Computed values

DFT (r2SCAN) gives Dy6Ni16Si7 (No. 225) an average volume per atom of 13.7 Å^3/atom.

hybrid DFT (HSE06) predicts that wurtzite beryllium telluride has a calculated min. direct gap of 3.53 eV and a calculated band-gap energy (incl. SOC) of 2.59 eV. When BeTe (F-43m) is measured, the smallest direct gap is 4.1 eV (298 K). When BeTe (zinc blende, F-43m) is measured, the band gap is 2.8 eV (300 K, indirect, optical reflection).

DFT (r2SCAN) predicts that Tl2Bi3Cu3S7 (No. 8) has a net magnetic moment μ of 0.00 μB per atom.

DFT (r2SCAN) predicts that Zr6Ir7Ga16 (No. 225) has a mass density of 10.64 g/cm3, an E_compound − E_competing phases of 54 meV per atom, an E_coh of 5.14 eV per atom and a DOS at E_F of 0.49 per eV per atom.